{"formula": "RbGa3", "sg": "I-4m2", "case": "(100) surface", "xc": "r2SCAN", "work function Φ [eV]": 3.0}
{"formula": "YCoNi", "sg": "Imma", "case": "(101) surface", "xc": "r2SCAN", "work function Φ [eV]": 2.9}
{"formula": "Ti2Ge", "sg": "I4/mcm", "case": "(111) surface", "xc": "r2SCAN", "work function Φ [eV]": 4.0}
{"formula": "BiInS2", "sg": "P21/m", "case": "(101) surface", "xc": "r2SCAN", "work function Φ [eV]": 4.9}
{"formula": "Fe3GaSn2", "sg": "P6/mmm", "case": "(20-21) surface", "xc": "r2SCAN", "work function Φ [eV]": 4.4}
{"formula": "Sc4ZnS2", "sg": "Cmcm", "case": "(023) surface", "xc": "r2SCAN", "work function Φ [eV]": 3.4}
{"formula": "Sr2Bi", "sg": "I4/mmm", "case": "(101) surface", "xc": "r2SCAN+rVV10", "work function Φ [eV]": 2.4}
{"formula": "LiPtZn3", "sg": "P213", "case": "(210) surface", "xc": "r2SCAN", "work function Φ [eV]": 4.0}
{"formula": "Zr5Sn3", "sg": "P63/mcm", "case": "(11-22) surface", "xc": "PBEsol", "work function Φ [eV]": 3.9}
{"formula": "CrB-type niobium monoboride", "case": "(001) surface", "xc": "r2SCAN", "work function Φ [eV]": 3.4, "experimental value": "NbB (Cmcm): work function 3.61 eV (298 K)"}
{"formula": "V2Ru3In", "sg": "P-3m1", "case": "(10-11) surface", "xc": "r2SCAN", "work function Φ [eV]": 4.1}
{"formula": "BaPtAs2", "sg": "Cmcm", "case": "(061) surface", "xc": "r2SCAN+rVV10", "work function Φ [eV]": 3.5}
{"formula": "La12Ni6Ga", "sg": "Im-3", "case": "(111) surface, no spin", "xc": "r2SCAN", "work function Φ [eV]": 2.9}
{"formula": "trinickel silicide", "sg": "Pm-3m", "case": "(111) surface, no spin", "xc": "r2SCAN", "work function Φ [eV]": 5.1}
{"formula": "Fe7Co4Ga", "sg": "P-1", "case": "(122) surface", "xc": "r2SCAN", "work function Φ [eV]": 4.8}
{"formula": "ordered Zr0.25Ti0.75", "sg": "P63/mmc", "case": "(21-31) surface", "xc": "r2SCAN", "work function Φ [eV]": 3.6}
{"formula": "C15 NaPt2", "sg": "Fd-3m", "case": "(331) surface", "xc": "r2SCAN", "work function Φ [eV]": 4.0}
{"formula": "HfTa2B6", "sg": "P6/mmm", "case": "(10-12) surface", "xc": "r2SCAN", "work function Φ [eV]": 4.2}
{"formula": "V5Te4", "sg": "C2/m", "case": "(40-3) surface", "xc": "r2SCAN", "work function Φ [eV]": 4.1}
{"formula": "Pt2Si3", "sg": "P63/mmc", "case": "(10-10) surface", "xc": "r2SCAN", "work function Φ [eV]": 4.9}
{"formula": "NiRu3Ga4", "sg": "Pmmm", "case": "(112) surface, no spin", "xc": "r2SCAN", "work function Φ [eV]": 4.8}
{"formula": "ThCo2Ni3", "sg": "Cmmm", "case": "(041) surface", "xc": "r2SCAN", "work function Φ [eV]": 4.0}
{"formula": "Heusler ScAu2In", "case": "(111) surface", "xc": "r2SCAN", "work function Φ [eV]": 4.5}
{"formula": "FePd6Au", "sg": "P4/mmm", "case": "(113) surface", "xc": "r2SCAN", "work function Φ [eV]": 5.0}
{"formula": "La2ZnGa3", "sg": "Fmmm", "case": "(110) surface", "xc": "r2SCAN", "work function Φ [eV]": 3.2}
{"formula": "Ni2B", "sg": "I4/mcm", "case": "(101) surface, no spin", "xc": "r2SCAN", "work function Φ [eV]": 4.9}
{"formula": "ZrPdPb", "sg": "P63/mmc", "case": "(10-12) surface", "xc": "r2SCAN", "work function Φ [eV]": 3.9}
{"formula": "BiCu3S4", "sg": "Pmn21", "case": "(010) surface", "xc": "r2SCAN", "work function Φ [eV]": 4.8}
{"formula": "ScFe3B2", "sg": "P6/mmm", "case": "(10-11) surface", "xc": "r2SCAN", "work function Φ [eV]": 4.4}
{"formula": "Hf2Ni", "sg": "I4/mcm", "case": "(112) surface, no spin", "xc": "r2SCAN", "work function Φ [eV]": 3.8}
{"formula": "Nb2B3", "sg": "Cmcm", "case": "(170) surface", "xc": "r2SCAN", "work function Φ [eV]": 4.4}
{"formula": "Ti5Sn", "sg": "P21/m", "case": "(010) surface", "xc": "r2SCAN", "work function Φ [eV]": 4.3}